Task: estimate the PBEsol result for ZnCd2C3N6 (C2/m).
Answer: formation energy 0.0 eV/atom

Q: What does PET-OMat-S (machine-learned potential) give for BaCuSn (P4/nmm)?
A: The formation energy is -0.4 eV/atom.

Task: estimate the PBEsol result for MgScSi₂ (P4/mmm).
Answer: formation energy -0.4 eV/atom

Task: estimate the PBEsol result for AgInSn (Cm).
Answer: formation energy 0.0 eV/atom

Task: estimate the r2SCAN+rVV10 result for CaIrGaAl (R3m) (remark: doubtful: it includes the strain energy of another functional's geometry).
Answer: formation energy -0.7 eV/atom

Task: estimate the TM result for MgHf₃C (Pm-3m).
Answer: formation energy -0.4 eV/atom

Q: What does r²SCAN give for Ga3AlNAs3 (Amm2)?
A: The formation energy is -0.3 eV/atom.

Task: estimate the HSE06 result for Y₂CoGe (Amm2).
Answer: formation energy -0.4 eV/atom

Q: What does r²SCAN give for ordered Cs₁.₅Rb₀.₅PdTe₁.₅Se₀.₅ (P1)?
A: The formation energy is -1.0 eV/atom.

Q: What does SevenNet-0 (machine-learned potential) give for Ta₄WC₂N₃ (P3m1)?
A: The formation energy is -0.5 eV/atom.

Task: estimate the PBEsol result for Zn₃SSeTe (Imm2).
Answer: formation energy -0.6 eV/atom

Task: estimate the PET-OMat-S (machine-learned potential) result for CdSc2S4 (P-42m).
Answer: formation energy -1.3 eV/atom

Q: What does r²SCAN give for CdPbGeO4 (Pmc21)?
A: The formation energy is -1.0 eV/atom.

Task: estimate the PBEsol result for Cu5In (C2/m).
Answer: formation energy 0.0 eV/atom

Task: estimate the r2SCAN+D3(BJ)-ATM+SOC result for ordered GeS₁.₂₅Se₀.₇₅ (Pm).
Answer: formation energy -0.3 eV/atom

Q: What does r²SCAN give for ordered Sn₀.₆Ge₀.₁Si₀.₃ (R3m)?
A: The formation energy is 0.2 eV/atom.